Computed values

We ran r²SCAN on Sc5Pd6Zn (space group Immm) and found that its Sc-3d N(E_F) per eV per Sc atom is 0.63, its Pd-4d N(E_F) per eV per Pd atom is 0.17 and its Zn-3d N(E_F) per eV per Zn atom is 0.006.

When monoclinic PuO(AsO₄) (space group No. 15) is calculated with r²SCAN, the bulk/shear modulus ratio is 1.58, the longitudinal sound velocity v_L is 3.57 km s⁻¹, the speed of sound (transverse waves) is 2.09 km s⁻¹, the Debye-averaged speed of sound is 2.32 km s⁻¹, the characteristic Debye temperature Θ is 276 K and the minimum lattice thermal conductivity is 0.69 W/m·K.

We ran HSE on trigonal Th₂PuSe₃ (space group No. 164) and found that its computed electronic band gap is 0.00 eV.

We ran r2SCAN+U on Ba2Ni7F18 (space group P-1) and found that its C24 is -7.4 GPa, its C25 is -1.0 GPa, its C26 is -6.0 GPa, its C34 is 1.9 GPa, its C35 is -6.2 GPa and its C36 is 1.1 GPa.